Calculated properties

formula & symmetry & case & functional & result \\
\hline
tetragonal CaHfNi$_2$ & P4/mmm & - & optPBE-vdW & elastic constant C33 138.4 GPa; elastic constant C44 28.47 GPa; Poisson's ratio (Hill average) 0.296 \\
Zr2Ta2MoC5 & Cm & P substituting for C (next to 6 Ta), 1 in 15 & MACE-MPA-0 (machine-learned potential) & substitution energy 0.6 eV \\